Computed values

1. HCoOCl [P63mc], (11-20) surface, 4.9 Å film: DFT-PBEsol net magnetization 0.8 μ_B/atom
2. InPt4, slab cut parallel to the (100) plane, slab thickness ca. 9 Å, Miller indices {310} in the underlying cubic lattice, Ni substitution at the outermost Pt positions: DFT-PBEsol net magnetization 0.1 μ_B/atom